DFT results

gaseous WF5(NCO), name: pentafluoro(isocyanato)tungsten | binary-encounter-Bethe (BEB) theory on Hartree-Fock orbitals with an ωB97M-V threshold (remark: not checked against measurements; Hartree-Fock's electronic state may differ from DFT's) | total electron-impact ionization cross section Q_ion(15 eV) 0.316 Å² | total electron-impact ionization cross section Q_ion(20 eV) 1.10 Å² | total electron-impact ionization cross section Q_ion(30 eV) 4.48 Å² | total electron-impact ionization cross section Q_ion(50 eV) 8.51 Å² | total electron-impact ionization cross section Q_ion(70 eV) 10.3 Å² | total electron-impact ionization cross section Q_ion(100 eV) 11.3 Å²
gaseous SeOF4, name: tetrafluorooxoselenium | binary-encounter-Bethe (BEB) theory on Hartree-Fock orbitals with an ωB97M-V threshold (remark: not checked against measurements) | total electron-impact ionization cross section Q_ion(15 eV) 0.0799 Å² | total electron-impact ionization cross section Q_ion(20 eV) 0.552 Å² | total electron-impact ionization cross section Q_ion(30 eV) 2.63 Å² | total electron-impact ionization cross section Q_ion(50 eV) 5.32 Å² | total electron-impact ionization cross section Q_ion(70 eV) 6.59 Å² | total electron-impact ionization cross section Q_ion(100 eV) 7.26 Å²
gaseous TaF5(NCMe), name: (acetonitrile)pentafluorotantalum | binary-encounter-Bethe (BEB) theory on Hartree-Fock orbitals with an ωB97M-V threshold (remark: not checked against measurements; its ionization threshold is unsure; Hartree-Fock's electronic state may differ from DFT's) | total electron-impact ionization cross section Q_ion(15 eV) 0.165 Å² | total electron-impact ionization cross section Q_ion(20 eV) 1.47 Å² | total electron-impact ionization cross section Q_ion(30 eV) 5.66 Å² | total electron-impact ionization cross section Q_ion(50 eV) 10.2 Å² | total electron-impact ionization cross section Q_ion(70 eV) 12.2 Å² | total electron-impact ionization cross section Q_ion(100 eV) 13.0 Å²
gaseous AgF2, name: silver difluoride | binary-encounter-Bethe (BEB) theory on Hartree-Fock orbitals with an ωB97M-V threshold (remark: not checked against measurements; Hartree-Fock's electronic state may differ from DFT's) | total electron-impact ionization cross section Q_ion(15 eV) 0.209 Å² | total electron-impact ionization cross section Q_ion(20 eV) 1.06 Å² | total electron-impact ionization cross section Q_ion(30 eV) 3.00 Å² | total electron-impact ionization cross section Q_ion(50 eV) 5.04 Å² | total electron-impact ionization cross section Q_ion(70 eV) 5.89 Å² | total electron-impact ionization cross section Q_ion(100 eV) 6.30 Å²
gaseous IrF4, name: iridium tetrafluoride | binary-encounter-Bethe (BEB) theory on Hartree-Fock orbitals with an ωB97M-V threshold (remark: not checked against measurements; Hartree-Fock's electronic state may differ from DFT's) | total electron-impact ionization cross section Q_ion(15 eV) 0.0624 Å² | total electron-impact ionization cross section Q_ion(20 eV) 0.575 Å² | total electron-impact ionization cross section Q_ion(30 eV) 2.83 Å² | total electron-impact ionization cross section Q_ion(50 eV) 5.51 Å² | total electron-impact ionization cross section Q_ion(70 eV) 6.72 Å² | total electron-impact ionization cross section Q_ion(100 eV) 7.38 Å²
gaseous AsO2Cl, name: chlorodioxoarsenic | binary-encounter-Bethe (BEB) theory on Hartree-Fock orbitals with an ωB97M-V threshold (remark: not checked against measurements) | total electron-impact ionization cross section Q_ion(15 eV) 0.317 Å² | total electron-impact ionization cross section Q_ion(20 eV) 1.87 Å² | total electron-impact ionization cross section Q_ion(30 eV) 4.50 Å² | total electron-impact ionization cross section Q_ion(50 eV) 7.00 Å² | total electron-impact ionization cross section Q_ion(70 eV) 7.79 Å² | total electron-impact ionization cross section Q_ion(100 eV) 7.88 Å²
gaseous SnF4(NCMe), name: (acetonitrile)tetrafluorotin | binary-encounter-Bethe (BEB) theory on Hartree-Fock orbitals with an ωB97M-V threshold (remark: not checked against measurements; its ionization threshold is unsure) | total electron-impact ionization cross section Q_ion(15 eV) 0.178 Å² | total electron-impact ionization cross section Q_ion(20 eV) 1.61 Å² | total electron-impact ionization cross section Q_ion(30 eV) 5.49 Å² | total electron-impact ionization cross section Q_ion(50 eV) 9.59 Å² | total electron-impact ionization cross section Q_ion(70 eV) 11.2 Å² | total electron-impact ionization cross section Q_ion(100 eV) 11.8 Å²
gaseous LuF3, name: lutetium trifluoride | binary-encounter-Bethe (BEB) theory on Hartree-Fock orbitals with an ωB97M-V threshold (remark: not checked against measurements; its ionization threshold is unsure; Hartree-Fock's electronic state may differ from DFT's) | total electron-impact ionization cross section Q_ion(15 eV) 0.0914 Å² | total electron-impact ionization cross section Q_ion(20 eV) 0.958 Å² | total electron-impact ionization cross section Q_ion(30 eV) 2.81 Å² | total electron-impact ionization cross section Q_ion(50 eV) 4.91 Å² | total electron-impact ionization cross section Q_ion(70 eV) 5.94 Å² | total electron-impact ionization cross section Q_ion(100 eV) 6.52 Å²
gaseous GaF3(OMe2), name: (dimethyl ether)trifluorogallium | binary-encounter-Bethe (BEB) theory on Hartree-Fock orbitals with an ωB97M-V threshold (remark: not checked against measurements) | total electron-impact ionization cross section Q_ion(15 eV) 0.166 Å² | total electron-impact ionization cross section Q_ion(20 eV) 1.60 Å² | total electron-impact ionization cross section Q_ion(30 eV) 5.21 Å² | total electron-impact ionization cross section Q_ion(50 eV) 9.22 Å² | total electron-impact ionization cross section Q_ion(70 eV) 10.8 Å² | total electron-impact ionization cross section Q_ion(100 eV) 11.5 Å²
gaseous CF3OO, name: trifluoromethylperoxyl radical | binary-encounter-Bethe (BEB) theory on Hartree-Fock orbitals with an ωB97M-V threshold (remark: not checked against measurements) | total electron-impact ionization cross section Q_ion(15 eV) 0.0714 Å² | total electron-impact ionization cross section Q_ion(20 eV) 0.429 Å² | total electron-impact ionization cross section Q_ion(30 eV) 2.17 Å² | total electron-impact ionization cross section Q_ion(50 eV) 4.56 Å² | total electron-impact ionization cross section Q_ion(70 eV) 5.71 Å² | total electron-impact ionization cross section Q_ion(100 eV) 6.36 Å²
gaseous TiHF3, name: trifluorohydridotitanium | binary-encounter-Bethe (BEB) theory on Hartree-Fock orbitals with an ωB97M-V threshold (remark: not checked against measurements; Hartree-Fock's electronic state may differ from DFT's) | total electron-impact ionization cross section Q_ion(15 eV) 0.188 Å² | total electron-impact ionization cross section Q_ion(20 eV) 0.763 Å² | total electron-impact ionization cross section Q_ion(30 eV) 2.63 Å² | total electron-impact ionization cross section Q_ion(50 eV) 4.57 Å² | total electron-impact ionization cross section Q_ion(70 eV) 5.43 Å² | total electron-impact ionization cross section Q_ion(100 eV) 5.87 Å²
gaseous BF3(OMe2), name: (dimethyl ether)trifluoroboron | binary-encounter-Bethe (BEB) theory on Hartree-Fock orbitals with an ωB97M-V threshold (remark: not checked against measurements) | total electron-impact ionization cross section Q_ion(15 eV) 0.178 Å² | total electron-impact ionization cross section Q_ion(20 eV) 1.37 Å² | total electron-impact ionization cross section Q_ion(30 eV) 4.76 Å² | total electron-impact ionization cross section Q_ion(50 eV) 8.51 Å² | total electron-impact ionization cross section Q_ion(70 eV) 10.0 Å² | total electron-impact ionization cross section Q_ion(100 eV) 10.6 Å²
gaseous SnF2(OH)2, name: difluorodihydroxotin | binary-encounter-Bethe (BEB) theory on Hartree-Fock orbitals with an ωB97M-V threshold (remark: not checked against measurements) | total electron-impact ionization cross section Q_ion(15 eV) 0.229 Å² | total electron-impact ionization cross section Q_ion(20 eV) 1.33 Å² | total electron-impact ionization cross section Q_ion(30 eV) 3.92 Å² | total electron-impact ionization cross section Q_ion(50 eV) 6.60 Å² | total electron-impact ionization cross section Q_ion(70 eV) 7.67 Å² | total electron-impact ionization cross section Q_ion(100 eV) 8.07 Å²
gaseous BrF2, name: bromine difluoride | binary-encounter-Bethe (BEB) theory on Hartree-Fock orbitals with an ωB97M-V threshold (remark: not checked against measurements) | total electron-impact ionization cross section Q_ion(15 eV) 0.185 Å² | total electron-impact ionization cross section Q_ion(20 eV) 0.884 Å² | total electron-impact ionization cross section Q_ion(30 eV) 2.51 Å² | total electron-impact ionization cross section Q_ion(50 eV) 4.24 Å² | total electron-impact ionization cross section Q_ion(70 eV) 4.92 Å² | total electron-impact ionization cross section Q_ion(100 eV) 5.16 Å²